Calculated properties

When Ca_Ti (3-fold site) in 413 MAX phase AlN3Ti4 (12.5% Ca substitution) is calculated with SCAN (remark: doubtful: the moment doesn't fit the electron count, so bands are partly filled on this k-mesh), the cell spin magnetic moment is 0.765 μB and the highest spin moment of any atom is 0.273 μB.
We ran PBEsol on P_O (site 3 of 3) in F2O3Te2 [P-1, No. 2] (1/12 substitution) and found that its cell spin magnetic moment is 1 μB and its highest spin moment of any atom is 0.885 μB.
When Ta substituting for Cu in delafossite CuAlO2 [R-3m] (11.1% Ta) is calculated with PBEsol, the cell spin magnetic moment is 2 μB and the highest spin moment of any atom is 0.509 μB.
We ran PBEsol on Vac_I^{×} (site 1 of 2) in sodium thallium bismuth iodide Na2TlBiI6 [R3, No. 146] (cell size N_atoms = 30) and found that its cell spin magnetic moment is 1 μB and its highest spin moment of any atom is 0.415 μB.
We ran HSE06 on Vac_Zr^{×} in tetragonal OSZr [P4/nmm, No. 129] (cell size N_atoms = 24) (remark: doubtful) and found that its cell spin magnetic moment is 0.500 μB and its highest spin moment of any atom is 0.448 μB.
When Ti_Mo in molybdenum aluminum sulfide Mo4AlS8 [F-43m, No. 216] (1/8 substitution) is calculated with HSE06 (remark: doubtful), the cell spin magnetic moment is 2 μB and the highest spin moment of any atom is 0.604 μB.
We ran r2SCAN on Ca_Lu in lutetium manganese selenide Lu2MnSe4 [I41/amd, No. 141] (1/8 substitution) and found that its cell spin magnetic moment is 19 μB and its highest spin moment of any atom is 4.326 μB.
We ran HSE06 on Vac_Ga^{×} (next to 3 As and 1 P) in As2Ga5P3 [Imm2, No. 44] (cell size N_atoms = 50) (remark: doubtful) and found that its cell spin magnetic moment is 1 μB.
We ran mBEEF on I_i^{×} in strontium iodide SrI4 [P-1, No. 2] (cell size N_atoms = 30) and found that its cell spin magnetic moment is 1 μB and its highest spin moment of any atom is 0.317 μB.
When a neutral Cu-on-Cr antisite in CuCrO2 [C2/m] (32-atom cell) is calculated with PBEsol, the cell spin magnetic moment is 3 μB and the highest spin moment of any atom is 2.625 μB.
We ran PBEsol on Ge substituting for Si (8-fold site) in V3Ni4Si4 [Immm] (1 in 12) (remark: doubtful) and found that its cell spin magnetic moment is 2.123 μB.
When Vac_Na^{×} in sodium palladium oxide Na2Pd3O4 [Immm, No. 71] (cell size N_atoms = 36) is calculated with OFR2 (remark: doubtful), the cell spin magnetic moment is 0.294 μB and the highest spin moment of any atom is 0.045 μB.
We ran LDA+U on Ni_Li in H3ILiN [P21, No. 4] (1/12 substitution) and found that its cell spin magnetic moment is 1 μB and its highest spin moment of any atom is 0.944 μB.
We ran TM on Te substituting for Cl (site 1 of 4) in CuAlCl4 [Pna21] (1 in 16) and found that its cell spin magnetic moment is 1.005 μB and its highest spin moment of any atom is 0.360 μB.
When In_Ni in B2 MnNi [Pm-3m, No. 221] (1/16 substitution) is calculated with PBEsol (remark: doubtful), the cell spin magnetic moment is 66.92 μB.
When Vac_Zn^{×} (next to 3 S and 1 Te) in Cd4S5Te3Zn4 [P3m1, No. 156] (cell size N_atoms = 48) is calculated with WC (remark: doubtful: the moment doesn't fit the electron count, so bands are partly filled on this k-mesh), the cell spin magnetic moment is 1.111 μB and the highest spin moment of any atom is 0.217 μB.
When Li_Zn in zinc manganese oxide ZnMn3O7 [R-3, No. 148] (1/4 substitution) is calculated with GAM (remark: not the ground state), the cell spin magnetic moment is 35 μB and the highest spin moment of any atom is 3.059 μB.
When Bi substituting for Ti in Sr3Ti2RhO9 [P-3m1] (1 in 6) is calculated with HSE06, the cell spin magnetic moment is 2 μB and the highest spin moment of any atom is 0.433 μB.
When P_Te (site 2 of 2) in Mo2Se2Te4W [P-6m2, No. 187] (1/16 substitution) is calculated with r2SCAN+rVV10 (remark: doubtful: the moment doesn't fit the electron count, so bands are partly filled on this k-mesh), the cell spin magnetic moment is 0.625 μB and the highest spin moment of any atom is 0.113 μB.
We ran PBEsol on Si-site vanadium in β-CSi (12.5% V substitution) and found that its cell spin magnetic moment is 1 μB and its highest spin moment of any atom is 0.749 μB.
When Cr_Mg in B3 MgSe (6.25% Cr substitution) is calculated with HSE06, the cell spin magnetic moment is 4 μB and the highest spin moment of any atom is 3.684 μB.
We ran B3LYP on Ag_Sr^{×} in strontium silver gold oxide Sr2AgAuO4 [C2/m, No. 12] (cell size N_atoms = 24) (remark: doubtful) and found that its cell spin magnetic moment is 1 μB.
When Mn_i^{×} in stannite CuInMn2Se4 (cell size N_atoms = 32) is calculated with PBEsol, the cell spin magnetic moment is 5 μB and the highest spin moment of any atom is 4.039 μB.
We ran WC on Vac_Zn^{×} (site 1 of 5) in MgSSe5Zn5 [Cm, No. 8] (cell size N_atoms = 36) (remark: doubtful: the moment doesn't fit the electron count, so bands are partly filled on this k-mesh) and found that its cell spin magnetic moment is 0.913 μB and its highest spin moment of any atom is 0.177 μB.
We ran BLYP on Cu substituting for Ni in MnPd6Ni [P4/mmm] (1 in 4) (remark: doubtful) and found that its cell spin magnetic moment is 22.67 μB.
When N_i^{×} in indium gallium aluminum nitride In3GaAl3N7 [Cm, No. 8] (cell size N_atoms = 42) is calculated with LDA, the cell spin magnetic moment is 1 μB and the highest spin moment of any atom is 0.347 μB.
We ran PBEsol on As_O (site 1 of 2) in ramsdellite O2Ti (1/16 substitution) (remark: doubtful: the moment doesn't fit the electron count, so bands are partly filled on this k-mesh) and found that its cell spin magnetic moment is 0.750 μB and its highest spin moment of any atom is 0.279 μB.
When Vac_Cd^{×} in magnesium cadmium zinc oxide MgCdZnO3 [P63mc, No. 186] (cell size N_atoms = 48) is calculated with r2SCAN (remark: doubtful: the moment doesn't fit the electron count, so bands are partly filled on this k-mesh), the cell spin magnetic moment is 1.749 μB and the highest spin moment of any atom is 0.462 μB.
When Si_Ga in Co-Ga compound Co7Ga [Fm-3m, No. 225] (1/4 substitution) is calculated with r2SCAN (remark: doubtful), the cell spin magnetic moment is 46.96 μB.
When Te_Sc in thortveitite-type O7Sc2Si2 (1/8 substitution) is calculated with r2SCAN+rVV10, the cell spin magnetic moment is 1 μB and the highest spin moment of any atom is 0.291 μB.
We ran Hartree-Fock on Vac_Bi^{×} in strontium bismuth oxide Sr2Bi2O5 [P21/c, No. 14] (cell size N_atoms = 36) and found that its cell spin magnetic moment is 1 μB and its highest spin moment of any atom is 0.948 μB.
We ran revTPSS on Sb_S (site 1 of 2) in gallium aluminum sulfide GaAlS3 [R32, No. 155] (1/24 substitution) and found that its cell spin magnetic moment is 1.001 μB and its highest spin moment of any atom is 0.220 μB.